Relaxed structures from a DFT study of HCOO adsorbed on Rh(111) precovered with 1.9 (EtCp) per nm²

They can include metastable forms and reference structures, such as a clean host or a free molecule. Learned potentials proposed many of the starting structures, and made any amorphous part.

A slab (C22H28O2Rh100), relaxed in rev-vdW-DF2 with the first 50 atoms held:
152
Lattice="13.4753 0 0 -6.7377 11.67 0 0 0 25" pbc="T T F"
Rh 0 1.556 6
Rh 2.695 1.556 6
Rh 5.39 1.556 6
Rh 8.085 1.556 6
Rh 10.78 1.556 6
Rh -1.347 3.89 6
Rh 1.348 3.89 6
Rh 4.043 3.89 6
Rh 6.738 3.89 6
Rh 9.433 3.89 6
Rh -2.695 6.224 6
Rh 0 6.224 6
Rh 2.695 6.224 6
Rh 5.39 6.224 6
Rh 8.085 6.224 6
Rh -4.043 8.558 6
Rh -1.347 8.558 6
Rh 1.348 8.558 6
Rh 4.043 8.558 6
Rh 6.738 8.558 6
Rh -5.39 10.892 6
Rh -2.695 10.892 6
Rh 0 10.892 6
Rh 2.695 10.892 6
Rh 5.39 10.892 6
Rh 1.348 0.778 8.2
Rh 4.043 0.778 8.2
Rh 6.738 0.778 8.2
Rh 9.433 0.778 8.2
Rh 12.128 0.778 8.2
Rh 0 3.112 8.2
Rh 2.695 3.112 8.2
Rh 5.39 3.112 8.2
Rh 8.085 3.112 8.2
Rh 10.78 3.112 8.2
Rh -1.347 5.446 8.2
Rh 1.348 5.446 8.2
Rh 4.043 5.446 8.2
Rh 6.738 5.446 8.2
Rh 9.433 5.446 8.2
Rh -2.695 7.78 8.2
Rh 0 7.78 8.2
Rh 2.695 7.78 8.2
Rh 5.39 7.78 8.2
Rh 8.085 7.78 8.2
Rh -4.043 10.114 8.2
Rh -1.347 10.114 8.2
Rh 1.348 10.114 8.2
Rh 4.043 10.114 8.2
Rh 6.738 10.114 8.2
Rh 9.426 7.004 10.349
Rh 5.402 0.002 10.376
Rh 8.08 0 10.366
Rh -1.34 2.335 10.372
Rh 1.343 2.325 10.354
Rh 4.036 2.34 10.376
Rh 6.734 2.346 10.362
Rh 9.437 2.337 10.364
Rh -2.694 4.67 10.377
Rh -0.012 4.664 10.383
Rh 2.709 4.654 10.378
Rh 5.389 4.665 10.374
Rh 8.087 4.655 10.391
Rh -1.348 7.026 10.38
Rh 1.349 7.003 10.366
Rh 4.05 6.998 10.362
Rh 6.73 7.003 10.366
Rh -2.68 9.333 10.366
Rh -0.001 9.337 10.372
Rh 2.69 9.328 10.361
Rh 5.39 9.347 10.375
Rh -5.389 9.353 10.38
Rh -6.735 11.665 10.366
Rh -4.045 11.658 10.386
Rh 4.051 11.656 10.37
Rh 5.388 1.546 12.502
Rh 10.752 1.539 12.484
Rh 2.704 1.559 12.508
Rh 8.089 1.559 12.499
Rh 1.341 3.884 12.513
Rh -2.71 6.25 12.515
Rh -0.006 6.209 12.506
Rh 2.678 6.232 12.507
Rh 8.105 6.248 12.503
Rh -4.038 8.548 12.511
Rh 4.031 8.547 12.518
Rh 6.731 8.531 12.51
Rh -2.709 10.893 12.508
Rh 2.709 10.894 12.505
Rh 0.003 1.555 12.563
Rh -1.348 3.896 12.6
Rh 9.438 3.887 12.589
Rh 5.37 6.235 12.614
Rh 1.352 8.54 12.598
Rh 4.016 3.884 12.748
Rh 6.741 3.894 12.66
Rh -5.385 10.885 12.729
Rh 0.016 10.915 12.667
Rh 5.377 10.877 12.704
Rh -1.347 8.555 12.772
C -0.021 1.062 14.611
C 5.362 5.616 14.638
C 0.897 8.869 14.631
C 0.803 10.344 14.649
C 1.16 0.183 14.699
C 12.281 0.167 14.677
C 4.73 3.337 14.748
C 6.205 3.4 14.703
O -1.584 3.788 14.721
O 9.611 3.76 14.71
C 6.583 4.786 14.664
C -0.582 10.727 14.713
H 1.512 3.7 14.812
C 4.21 4.682 14.774
C -0.494 8.357 14.791
C -1.383 9.49 14.768
C -5.993 10.475 14.807
C 5.998 10.475 14.755
H 11.306 0.508 15.032
H 7.553 5.154 15.004
H 2.536 6.009 14.986
H -0.359 6.209 15.003
H 7.155 7.684 15.015
H -4.304 9.154 14.964
H 1.63 10.978 14.979
H 5.787 0.004 15.112
H 2.119 0.543 15.08
H -0.043 2.029 15.121
H 6.846 2.604 15.088
H -2.833 6.701 15.09
H 4.202 2.471 15.152
H 5.33 6.55 15.212
H 1.705 8.383 15.194
H -2.381 9.484 15.201
H 5.403 9.657 15.163
C 10.749 3.715 15.26
C 2.981 5.142 15.522
C -0.739 7.085 15.569
C -5.187 9.437 15.568
C 1.91 4.093 15.772
C 7.533 8.167 15.933
C -2.186 6.847 15.978
H 2.3 3.236 16.343
H 1.058 4.517 16.324
H 10.744 3.591 16.363
H 8.2 7.45 16.436
H 3.334 5.546 16.493
H -0.108 7.145 16.479
H -4.792 9.918 16.485
H -2.266 5.954 16.612
H -2.587 7.698 16.55
H 6.682 8.367 16.602

A slab (C22H28O2Rh100), relaxed in rev-vdW-DF2 with the first 50 atoms held:
152
Lattice="13.4753 0 0 -6.7377 11.67 0 0 0 25" pbc="T T F"
Rh 0 1.556 6
Rh 2.695 1.556 6
Rh 5.39 1.556 6
Rh 8.085 1.556 6
Rh 10.78 1.556 6
Rh -1.347 3.89 6
Rh 1.348 3.89 6
Rh 4.043 3.89 6
Rh 6.738 3.89 6
Rh 9.433 3.89 6
Rh -2.695 6.224 6
Rh 0 6.224 6
Rh 2.695 6.224 6
Rh 5.39 6.224 6
Rh 8.085 6.224 6
Rh -4.043 8.558 6
Rh -1.347 8.558 6
Rh 1.348 8.558 6
Rh 4.043 8.558 6
Rh 6.738 8.558 6
Rh -5.39 10.892 6
Rh -2.695 10.892 6
Rh 0 10.892 6
Rh 2.695 10.892 6
Rh 5.39 10.892 6
Rh 1.348 0.778 8.2
Rh 4.043 0.778 8.2
Rh 6.738 0.778 8.2
Rh 9.433 0.778 8.2
Rh 12.128 0.778 8.2
Rh 0 3.112 8.2
Rh 2.695 3.112 8.2
Rh 5.39 3.112 8.2
Rh 8.085 3.112 8.2
Rh 10.78 3.112 8.2
Rh -1.347 5.446 8.2
Rh 1.348 5.446 8.2
Rh 4.043 5.446 8.2
Rh 6.738 5.446 8.2
Rh 9.433 5.446 8.2
Rh -2.695 7.78 8.2
Rh 0 7.78 8.2
Rh 2.695 7.78 8.2
Rh 5.39 7.78 8.2
Rh 8.085 7.78 8.2
Rh -4.043 10.114 8.2
Rh -1.347 10.114 8.2
Rh 1.348 10.114 8.2
Rh 4.043 10.114 8.2
Rh 6.738 10.114 8.2
Rh 10.781 0.007 10.347
Rh 5.388 9.33 10.344
Rh 2.697 0.001 10.374
Rh 8.075 -0.001 10.366
Rh -1.341 2.345 10.365
Rh 1.357 2.334 10.36
Rh 4.037 2.33 10.372
Rh 6.729 2.337 10.351
Rh 9.435 2.357 10.375
Rh -2.695 4.673 10.373
Rh 0 4.668 10.362
Rh 2.7 4.67 10.37
Rh 5.387 4.671 10.37
Rh 8.099 4.663 10.366
Rh -4.034 7.005 10.373
Rh -1.353 7.003 10.368
Rh 1.359 6.997 10.414
Rh 4.046 6.987 10.381
Rh 6.732 6.988 10.388
Rh -5.39 9.347 10.373
Rh -2.698 9.349 10.36
Rh -0.002 9.332 10.371
Rh 2.684 9.322 10.367
Rh -6.716 11.663 10.375
Rh -1.351 11.66 10.392
Rh 10.775 1.53 12.503
Rh -0.022 1.568 12.503
Rh 5.412 1.577 12.499
Rh 8.082 1.562 12.515
Rh 1.323 3.878 12.511
Rh 6.757 3.87 12.507
Rh 0.007 6.234 12.508
Rh 8.075 6.238 12.503
Rh -4.05 8.554 12.502
Rh -1.363 8.56 12.491
Rh 4.049 8.594 12.506
Rh 6.729 8.568 12.512
Rh 2.718 10.909 12.501
Rh 5.379 10.882 12.515
Rh 2.675 1.567 12.592
Rh -1.344 3.883 12.603
Rh 4.046 3.881 12.563
Rh 1.341 8.573 12.597
Rh 0.012 10.903 12.59
Rh -2.69 6.246 12.685
Rh 2.691 6.226 12.71
Rh 5.417 6.233 12.71
Rh -2.7 10.894 12.664
Rh 9.433 3.881 12.755
Rh -5.421 10.898 12.757
C 2.699 0.994 14.623
C -1.82 4.206 14.635
C 4.056 4.364 14.611
C 3.899 0.134 14.655
C 5.252 5.222 14.673
C 2.897 5.279 14.691
C -1.96 5.678 14.671
C -3.359 6.013 14.723
C 3.375 6.631 14.74
O 1.148 8.757 14.729
C -3.256 10.429 14.713
O 0.089 10.771 14.713
C 1.524 0.095 14.775
C 10.28 3.647 14.775
C 9.353 4.749 14.764
C 4.859 6.604 14.768
C -4.733 10.406 14.769
H -0.128 1.461 14.931
H 10.567 1.52 14.907
H 8.04 1.855 14.882
H 5.515 10.862 14.932
H 4.877 0.48 14.995
H 6.21 4.843 15.036
H -1.158 6.333 15.021
H 1.92 4.959 15.06
H -3.761 6.946 15.121
H 2.802 7.467 15.142
H -2.641 9.615 15.104
H 2.691 1.931 15.192
H 4.057 3.412 15.15
H -1.006 3.738 15.205
H 8.351 4.7 15.191
H 5.339 8.644 15.192
H -5.282 9.56 15.186
H 6.714 7.534 15.293
C 0.61 9.765 15.272
C 0.314 0.62 15.511
C 10.082 2.334 15.492
C 5.641 7.64 15.532
C 8.646 1.945 15.807
C 5.972 11.278 15.854
H 8.606 0.969 16.313
H 11.905 0.074 16.44
H 0.694 1.081 16.447
H 10.662 2.396 16.436
H 0.592 9.765 16.383
H 6.378 10.44 16.439
H 8.153 2.688 16.455
C 5.419 7.508 17.047
H 4.358 7.645 17.305
H 5.728 6.514 17.405
H 6 8.264 17.596

A slab (C22H28O2Rh100), relaxed in rev-vdW-DF2 with the first 50 atoms held:
152
Lattice="13.4753 0 0 -6.7377 11.67 0 0 0 25" pbc="T T F"
Rh 0 1.556 6
Rh 2.695 1.556 6
Rh 5.39 1.556 6
Rh 8.085 1.556 6
Rh 10.78 1.556 6
Rh -1.347 3.89 6
Rh 1.348 3.89 6
Rh 4.043 3.89 6
Rh 6.738 3.89 6
Rh 9.433 3.89 6
Rh -2.695 6.224 6
Rh 0 6.224 6
Rh 2.695 6.224 6
Rh 5.39 6.224 6
Rh 8.085 6.224 6
Rh -4.043 8.558 6
Rh -1.347 8.558 6
Rh 1.348 8.558 6
Rh 4.043 8.558 6
Rh 6.738 8.558 6
Rh -5.39 10.892 6
Rh -2.695 10.892 6
Rh 0 10.892 6
Rh 2.695 10.892 6
Rh 5.39 10.892 6
Rh 1.348 0.778 8.2
Rh 4.043 0.778 8.2
Rh 6.738 0.778 8.2
Rh 9.433 0.778 8.2
Rh 12.128 0.778 8.2
Rh 0 3.112 8.2
Rh 2.695 3.112 8.2
Rh 5.39 3.112 8.2
Rh 8.085 3.112 8.2
Rh 10.78 3.112 8.2
Rh -1.347 5.446 8.2
Rh 1.348 5.446 8.2
Rh 4.043 5.446 8.2
Rh 6.738 5.446 8.2
Rh 9.433 5.446 8.2
Rh -2.695 7.78 8.2
Rh 0 7.78 8.2
Rh 2.695 7.78 8.2
Rh 5.39 7.78 8.2
Rh 8.085 7.78 8.2
Rh -4.043 10.114 8.2
Rh -1.347 10.114 8.2
Rh 1.348 10.114 8.2
Rh 4.043 10.114 8.2
Rh 6.738 10.114 8.2
Rh 9.425 7.004 10.345
Rh 5.404 0.006 10.379
Rh -1.34 2.336 10.377
Rh 1.345 2.327 10.354
Rh 4.036 2.342 10.38
Rh 6.735 2.345 10.366
Rh 9.434 2.335 10.372
Rh -2.694 4.667 10.373
Rh -0.009 4.666 10.382
Rh 2.71 4.655 10.377
Rh 5.391 4.665 10.374
Rh 8.087 4.654 10.392
Rh -1.344 7.01 10.354
Rh 1.354 7.01 10.377
Rh 4.051 6.999 10.361
Rh 6.73 7.003 10.366
Rh -2.686 9.338 10.353
Rh 0.003 9.337 10.368
Rh 2.68 9.323 10.377
Rh 5.388 9.348 10.374
Rh -5.392 9.356 10.379
Rh -6.736 11.667 10.366
Rh -4.045 11.663 10.382
Rh 1.337 11.664 10.377
Rh 4.051 11.658 10.376
Rh 5.391 1.543 12.508
Rh 10.752 1.54 12.493
Rh 2.706 1.566 12.511
Rh 8.085 1.552 12.51
Rh 1.346 3.886 12.512
Rh -0.001 6.207 12.503
Rh 2.684 6.233 12.506
Rh 8.111 6.25 12.499
Rh -2.703 6.251 12.502
Rh 4.04 8.547 12.513
Rh 6.733 8.536 12.511
Rh -4.035 8.553 12.504
Rh -2.71 10.898 12.506
Rh 2.706 10.897 12.505
Rh -0.002 1.56 12.56
Rh -1.344 3.904 12.601
Rh 9.443 3.885 12.593
Rh 5.38 6.237 12.611
Rh -1.366 8.547 12.583
Rh 6.745 3.892 12.662
Rh 1.348 8.55 12.729
Rh -5.373 10.889 12.722
Rh -0.004 10.901 12.711
Rh 5.387 10.879 12.719
Rh 4.025 3.891 12.755
C -0.03 1.086 14.609
C 5.396 5.638 14.638
C -0.943 8.81 14.626
C 12.307 0.146 14.691
C 1.184 0.255 14.678
C 6.212 3.412 14.71
O -1.556 3.921 14.723
O 9.64 3.875 14.719
C 6.607 4.793 14.663
C 0.411 8.224 14.702
C -0.755 10.276 14.693
C 4.736 3.367 14.76
H 1.555 3.723 14.821
C 4.234 4.717 14.78
C 1.395 9.275 14.784
C -5.91 10.531 14.806
C 6.082 10.473 14.764
C 0.651 10.562 14.75
H 2.565 6.05 14.944
H 7.516 7.709 14.91
H 2.136 0.655 15.041
H 7.582 5.149 14.999
H 11.327 0.454 15.064
H -0.081 2.055 15.115
H 6.841 2.608 15.095
H 0.573 7.21 15.078
H -4.086 9.437 15.121
H -1.536 10.95 15.052
H 4.2 2.508 15.169
H 5.387 6.577 15.208
H -1.774 8.334 15.16
H 3.273 8.298 15.188
H 5.531 9.63 15.179
H 1.081 11.475 15.171
C 10.779 3.906 15.269
H 3.31 10.061 15.301
C 3.002 5.197 15.509
C 2.699 9.174 15.538
C -5.067 9.562 15.617
C 1.923 4.159 15.775
C 7.78 8.196 15.868
H 1.054 4.606 16.279
H 2.297 3.33 16.397
H 10.776 3.917 16.38
H 8.486 7.534 16.393
H 3.346 5.628 16.471
H 6.868 8.271 16.481
H -4.855 10.046 16.59
C 2.474 9.081 17.055
H 1.91 8.172 17.314
H 1.905 9.947 17.425
H 3.435 9.052 17.591

A slab (C22H28O2Rh100), relaxed in rev-vdW-DF2 with the first 50 atoms held:
152
Lattice="13.4753 0 0 -6.7377 11.67 0 0 0 25" pbc="T T F"
Rh 0 1.556 6
Rh 2.695 1.556 6
Rh 5.39 1.556 6
Rh 8.085 1.556 6
Rh 10.78 1.556 6
Rh -1.347 3.89 6
Rh 1.348 3.89 6
Rh 4.043 3.89 6
Rh 6.738 3.89 6
Rh 9.433 3.89 6
Rh -2.695 6.224 6
Rh 0 6.224 6
Rh 2.695 6.224 6
Rh 5.39 6.224 6
Rh 8.085 6.224 6
Rh -4.043 8.558 6
Rh -1.347 8.558 6
Rh 1.348 8.558 6
Rh 4.043 8.558 6
Rh 6.738 8.558 6
Rh -5.39 10.892 6
Rh -2.695 10.892 6
Rh 0 10.892 6
Rh 2.695 10.892 6
Rh 5.39 10.892 6
Rh 1.348 0.778 8.2
Rh 4.043 0.778 8.2
Rh 6.738 0.778 8.2
Rh 9.433 0.778 8.2
Rh 12.128 0.778 8.2
Rh 0 3.112 8.2
Rh 2.695 3.112 8.2
Rh 5.39 3.112 8.2
Rh 8.085 3.112 8.2
Rh 10.78 3.112 8.2
Rh -1.347 5.446 8.2
Rh 1.348 5.446 8.2
Rh 4.043 5.446 8.2
Rh 6.738 5.446 8.2
Rh 9.433 5.446 8.2
Rh -2.695 7.78 8.2
Rh 0 7.78 8.2
Rh 2.695 7.78 8.2
Rh 5.39 7.78 8.2
Rh 8.085 7.78 8.2
Rh -4.043 10.114 8.2
Rh -1.347 10.114 8.2
Rh 1.348 10.114 8.2
Rh 4.043 10.114 8.2
Rh 6.738 10.114 8.2
Rh -2.699 9.341 10.345
Rh 2.689 0.009 10.368
Rh 5.401 0.001 10.386
Rh 10.783 -0.001 10.361
Rh -1.344 2.346 10.373
Rh 1.362 2.325 10.371
Rh 4.042 2.335 10.372
Rh 6.729 2.333 10.357
Rh 9.431 2.351 10.38
Rh -2.692 4.663 10.368
Rh -0.001 4.654 10.382
Rh 2.708 4.666 10.372
Rh 5.373 4.671 10.386
Rh 8.092 4.657 10.375
Rh -1.353 6.993 10.354
Rh 1.346 7.011 10.383
Rh 4.046 7.016 10.367
Rh 6.741 7.007 10.379
Rh 9.435 6.993 10.351
Rh 0.002 9.336 10.372
Rh 2.698 9.323 10.386
Rh 5.393 9.332 10.373
Rh 8.066 9.325 10.377
Rh 1.346 11.668 10.373
Rh 6.731 11.668 10.361
Rh 0 1.55 12.512
Rh 10.787 1.536 12.507
Rh 8.081 1.56 12.511
Rh 1.341 3.897 12.508
Rh 6.756 3.897 12.505
Rh 0.019 6.228 12.504
Rh 2.694 6.221 12.513
Rh 5.388 6.214 12.508
Rh 8.078 6.233 12.502
Rh -4.034 8.55 12.509
Rh -1.376 8.552 12.497
Rh -5.379 10.898 12.504
Rh -2.704 10.856 12.498
Rh 2.689 10.92 12.49
Rh 5.403 1.568 12.582
Rh -2.684 6.239 12.579
Rh 1.327 8.544 12.601
Rh 0 10.893 12.598
Rh 5.407 10.908 12.605
Rh 2.687 1.537 12.682
Rh -1.338 3.883 12.71
Rh 4.048 3.898 12.745
Rh 9.425 3.887 12.737
Rh 4.04 8.56 12.672
Rh 6.757 8.556 12.749
C 4.927 1.835 14.627
C -2.631 5.733 14.62
C 5.424 10.319 14.633
C 3.601 1.189 14.667
C 2.581 2.203 14.727
C -1.488 4.798 14.691
C 9.633 4.893 14.693
C 4.588 8.099 14.718
O 1.111 8.693 14.724
C 4.208 9.484 14.665
O 0.046 10.712 14.722
C 4.683 3.298 14.756
C -1.991 3.454 14.76
C 3.258 3.514 14.756
C 10 3.5 14.809
C 6.064 8.043 14.762
H -4.2 8.42 14.821
C 6.578 9.389 14.774
H 10.106 0.677 14.922
H 3.475 0.161 15.011
H 6.658 4.115 14.99
H 3.246 9.859 15.01
H -5.243 10.732 14.977
H 1.578 2.055 15.134
H 8.202 2.345 15.09
H -0.506 5.108 15.057
H 8.687 5.289 15.072
H 3.951 7.306 15.114
H 5.765 1.361 15.154
H -1.425 2.612 15.163
H 2.782 4.405 15.174
H -2.589 6.687 15.157
H 6.599 7.185 15.171
H 5.446 11.259 15.197
H 5.344 5.246 15.337
C 0.542 9.683 15.269
C 5.659 4.198 15.467
C -5.673 9.863 15.519
C 9.166 2.509 15.606
C -4.591 8.826 15.778
C 9.826 1.163 15.875
H -3.741 9.271 16.318
H 9.128 0.492 16.399
H 8.506 7.977 16.37
H 0.475 9.649 16.377
H 10.731 1.263 16.494
H 7.445 10.269 16.488
H 8.915 2.991 16.572
C 5.769 3.861 16.961
H 6.12 2.83 17.114
H 4.791 3.962 17.456
H 6.477 4.539 17.462
